## Pt₄Cu in I4/m, no. 87, +1.6% biaxial strain in the (001) plane
MEAM (force field) results
lowest q = 0 optical phonon frequency ν_opt (minus sign if imaginary): 93.58 cm⁻¹

## TiLi₄S₄ in I4̄2m, no. 121
SevenNet-l3i5 (machine-learned potential) results
lowest q = 0 optical phonon frequency ν_opt (minus sign if imaginary): 113.2 cm⁻¹

## Zr₃N₄ in R3̄m, no. 166
GGA-PBEsol results
lowest q = 0 optical phonon frequency ν_opt (minus sign if imaginary): 89.03 cm⁻¹
isotropic average of the lattice thermal conductivity tensor at 300 K: 8.440 W/m·K
κL (⊥ c, 300 K): 9.035 W/m·K
c-axis lattice thermal conductivity at 300 K: 7.249 W/m·K
average κL at 300 K (isotopically pure): 8.540 W/m·K

## ordered Ga₀.₂₅Sc₀.₅Al₀.₂₅N in Pmmm, no. 47
HSE results
lowest q = 0 optical phonon frequency ν_opt (minus sign if imaginary): 57.38 cm⁻¹

## V3Mo2 in R-3m, at 3 GPa
GGA-PBEsol results
lowest q = 0 optical phonon frequency ν_opt (minus sign if imaginary): 211.6 cm⁻¹

## Mo2S2SeTe in Cm, +1% biaxial strain in the (100) plane
r²SCAN+D3(BJ) results
lowest q = 0 optical phonon frequency ν_opt (minus sign if imaginary): 107.9 cm⁻¹

## Ga4Al3PAs6 in R3m
MACE-MPA-0 (machine-learned potential) results
lowest q = 0 optical phonon frequency ν_opt (minus sign if imaginary): 34.82 cm⁻¹

## Heusler InCo₂Fe
PET-OMat-S (machine-learned potential) results
lowest q = 0 optical phonon frequency ν_opt (minus sign if imaginary): 169.0 cm⁻¹

## NiCdC₂O₆ in R3̄, no. 148, +2% biaxial strain in the (0001) plane
GGA-PBEsol results
lowest q = 0 optical phonon frequency ν_opt (minus sign if imaginary): 134.1 cm⁻¹

## RbCdSbBr3Cl3 in P1
GGA-PBEsol results
lowest q = 0 optical phonon frequency ν_opt (minus sign if imaginary): 24.63 cm⁻¹

## Cs2NaHgF6 in Fm-3m, at 4 GPa
GGA-PBEsol results
lowest q = 0 optical phonon frequency ν_opt (minus sign if imaginary): 73.10 cm⁻¹

## AlCaSiN₃ in P2₁, no. 4
HSEsol results
lowest q = 0 optical phonon frequency ν_opt (minus sign if imaginary): 186.0 cm⁻¹